DFT results

At the TASK level, oxygen interstitial close to the amorphous HfO2/amorphous InGaZnO4 interface (0.0 Å deep into amorphous HfO2 (interface 1), Q = +2 bonded to 2 O, Q = -2 bonded to 1 Ga + 1 Hf + 1 Zn) (remark: one site in one model; includes a wider rearrangement of the stack; the defect moves or rebonds away from this site; not converged with the cell's size; its depth differs with its charge; the same calculation in HSE06 missed its lab check) shows a spacing of the (q/q−1) and (q+1/q) charge transition levels, U_eff = ε(q/q−1) − ε(q+1/q), at q = -1 of -1.99 eV.

According to HISS, silicon substituted for carbon near the interface of Al2O3 with the (0001) face of 4H-SiC (depth 5.8 Å in 4H-SiC from interface 2, C-face (000-1) 4H-SiC/Al2O3, 4-fold Si-coordinated site) (remark: one site in one model; the same calculation in HSE06 missed its lab check) has a spacing of the (q/q−1) and (q+1/q) charge transition levels, U_eff = ε(q/q−1) − ε(q+1/q), at q = +1 of 0.67 eV.

At the HSE06 (relaxed in HSE06) level, self-trapped holes (a peroxide at charge +2) in amorphous Ga-Zn oxide (Ga:Zn = 2:1) (averaged over sites at the valence band maximum) (remark: a learned potential made the glass; not checked against measurements, and a related check on crystals missed) shows a U_eff of -0.58 eV.

According to HISS, an O vacancy defect near the polar-face SiO2/4H-SiC interface, model no. 3 (4.4 Å into amorphous SiO2 from interface 2 (C face, (000-1), of 4H-SiC), site bonded to 2 Si) (remark: one site in one model; the same calculation in HSE06 missed its lab check) has a spacing of the (q/q−1) and (q+1/q) charge transition levels, U_eff = ε(q/q−1) − ε(q+1/q), at q = +1 of -2.06 eV.

According to HISS, near-interfacial oxygen vacancy in the SiO2/Ge(001) system (distance to interface 2 = 0.7 Å, in a-SiO2, nearest neighbors 1 × Ge, 1 × Si) (remark: one site in one model; the same calculation in HSE06 missed its lab check) has a spacing of the (q/q−1) and (q+1/q) charge transition levels, U_eff = ε(q/q−1) − ε(q+1/q), at q = +1 of -1.30 eV.

At the HISS level, oxygen interstitial close to the amorphous HfO2/amorphous In3GaZn2O8 interface (d = 4.3 Å from interface 2 (a-In3GaZn2O8 side), In_1O_2 neighbour shell at q = +2, In_3Zn_1 at q = -2) (remark: one site in one model; not converged with the cell's size; its depth differs with its charge; the same calculation in HSE06 missed its lab check) shows a spacing of the (q/q−1) and (q+1/q) charge transition levels, U_eff = ε(q/q−1) − ε(q+1/q), at q = +1 of -0.80 eV.

According to r2SCAN, an H interstitial near where pseudomorphic Al0.5Ga0.5N meets the (0001) face of GaN (GaN side of interface 2, 5.1 Å in, N face (000-1) against Al0.5Ga0.5N, bonds to 1 N when q = +1, to 3 Ga when q = -1) (remark: one site in one model; its depth differs with its charge; the same calculation in HSE06 missed its lab check) has a spacing of the (q/q−1) and (q+1/q) charge transition levels, U_eff = ε(q/q−1) − ε(q+1/q), at q = 0 of -1.63 eV.

According to HISS, interstitial O2 in amorphous In-Ga-O (In:Ga = 1:5) (adjacent to a void, where the charge 0 state is a triplet O2 molecule with no metal bound to either O) (remark: a learned potential made the glass; not checked against measurements, and a related check on crystals missed; one site in one model) has a U_eff of 0.77 eV.

At the TASK level, N-vacancy defect near the interface of an amorphous Al2O3 film on amorphous Si3N4 (5.2 Å from interface 2 in a-Si3N4, coordinated by 3 Si) (remark: one site in one model; not converged with the cell's size; the same calculation in HSE06 missed its lab check) shows a spacing of the (q/q−1) and (q+1/q) charge transition levels, U_eff = ε(q/q−1) − ε(q+1/q), at q = -2 of -1.02 eV.

According to r2SCAN, hydrogen interstitial close to the amorphous HfO2/amorphous Al2O3 interface (depth of 1.1 Å in amorphous Al2O3 from interface 1, 1 O neighbor(s) in charge state +1, 1 Al and 1 Hf neighbor(s) in charge state -1) (remark: one site in one model; its depth differs with its charge; the same calculation in HSE06 missed its lab check) has a spacing of the (q/q−1) and (q+1/q) charge transition levels, U_eff = ε(q/q−1) − ε(q+1/q), at q = 0 of -2.97 eV.

At the TASK level, an O atom in an interstitial position near the boundary between monoclinic HfO2(001) and amorphous SiO2 (depth of 0.1 Å in amorphous SiO2 from interface 2, 2 Si neighbor(s) in charge state 0, 2 Si neighbor(s) in charge state -2) (remark: one site in one model; includes a wider rearrangement of the stack; the defect moves or rebonds away from this site; its depth differs with its charge; the same calculation in HSE06 missed its lab check) shows a spacing of the (q/q−1) and (q+1/q) charge transition levels, U_eff = ε(q/q−1) − ε(q+1/q), at q = -1 of -1.45 eV.

According to HSE06, Ga on Si's site near the interface of amorphous SiO2 on amorphous InGaZnO4 (5.7 Å into the amorphous SiO2 from interface 2, at a site bonded to 4 O) (remark: one site in one model; involves a charge at which the stack's own anions bond to each other; this method missed its lab check) has a spacing of the (q/q−1) and (q+1/q) charge transition levels, U_eff = ε(q/q−1) − ε(q+1/q), at q = 0 of -0.54 eV.

According to HISS, a Ga vacancy near the interface of Al2O3 on As-terminated In0.5Ga0.5As(001) (2.4 Å into the In0.5Ga0.5As from interface 1, the upper As-terminated (001) face of In0.5Ga0.5As against Al2O3, at a site bonded to 4 As) (remark: one site in one model; the defect moves or rebonds away from this site; includes a wider rearrangement of the stack; not converged with the cell's size; a lower state of another sort isn't counted; the same calculation in HSE06 missed its lab check) has a spacing of the (q/q−1) and (q+1/q) charge transition levels, U_eff = ε(q/q−1) − ε(q+1/q), at q = 0 of -1.25 eV.

At the r2SCAN level, interstitial H near the interface of SiO2 on Si0.5Ge0.5(001) strained to Si (8.6 Å into the Si0.5Ge0.5 from interface 1, bonded to 1 Ge + 1 Si at charge +1, bonded to 1 Si at charge -1) (remark: one site in one model; includes a wider rearrangement of the stack; the same calculation in HSE06 missed its lab check) shows a spacing of the (q/q−1) and (q+1/q) charge transition levels, U_eff = ε(q/q−1) − ε(q+1/q), at q = 0 of -0.46 eV.

According to HISS, a Si vacancy near the interface of pseudomorphic Ge on Si(001) (4.8 Å into the Si from interface 1, at a site bonded to 4 Si) (remark: one site in one model; the same calculation in HSE06 missed its lab check) has a spacing of the (q/q−1) and (q+1/q) charge transition levels, U_eff = ε(q/q−1) − ε(q+1/q), at q = -1 of 0.28 eV.

According to TASK, interstitial hydrogen close to the interface of o-Hf0.5Zr0.5O2(100) with amorphous Al2O3 (o-Hf0.5Zr0.5O2, d = 6.4 Å from interface 1, coordinated by 1 O for q = +1 and by 1 Hf + 2 Zr for q = -1) (remark: one site in one model; the H stays a proton, with its electrons on the stack's own atoms; the same calculation in HSE06 missed its lab check) has a spacing of the (q/q−1) and (q+1/q) charge transition levels, U_eff = ε(q/q−1) − ε(q+1/q), at q = 0 of -2.90 eV.